At the r²SCAN level, BaMgSi(100) (P4/nmm, tetragonal) (6.9 Å film) shows a mean nearest-neighbor separation of 2.910 angstrom, a distance between the top and bottom atomic planes of the slab of 4.842 angstrom and a smallest interatomic separation of 2.600 angstrom.

At the PBE+D3(BJ) level, a sheet of As2Te3 (C2/m) (1 layer) shows a mean nearest-neighbor separation of 2.732 angstrom, a geometric thickness (center to center of the outermost atoms) of 6.067 angstrom, a cell parameter a of 3.992 angstrom and a b-axis length of 9.972 angstrom.

At the GGA-PBE level, B₂Co₃Fe(110) (Fmm2, orthorhombic) (5.5 Å film) shows a mean nearest-neighbor separation of 2.040 angstrom, a distance between the top and bottom atomic planes of the slab of 4.494 angstrom and a smallest interatomic separation of 1.965 angstrom.

At the GGA-PBEsol level, AlAs₂Ga(010) (Cm, monoclinic) (6.0 Å film) shows a mean nearest-neighbor separation of 2.442 angstrom, a distance between the top and bottom atomic planes of the slab of 4.465 angstrom and a smallest interatomic separation of 2.417 angstrom.

According to GGA-PBEsol, FeB-type titanium monosilicide(001) (7.4 Å film) has a mean nearest-neighbor separation of 2.445 angstrom, a distance between the top and bottom atomic planes of the slab of 6.585 angstrom and a smallest interatomic separation of 2.359 angstrom.

According to GGA-PBE, full-Heusler MnNi₂Sn(110) (4.3 Å film) has a mean nearest-neighbor separation of 2.516 angstrom, a distance between the top and bottom atomic planes of the slab of 2.667 angstrom and a smallest interatomic separation of 2.473 angstrom.

At the PBE+D3(BJ) level, a sheet of PtS₂Se₂Sn (Pm, monoclinic) (3 layers) shows a mean nearest-neighbor separation of 2.479 angstrom, a geometric thickness (center to center of the outermost atoms) of 13.71 angstrom and a mean interlayer d-spacing of 5.394 angstrom.

At the GGA-PBE level, the (110) face of RbAu (rubidium auride) (Pm3̄m, cubic) (17.8 Å film) shows a mean nearest-neighbor separation of 3.590 angstrom, a distance between the top and bottom atomic planes of the slab of 14.79 angstrom and a smallest interatomic separation of 3.573 angstrom.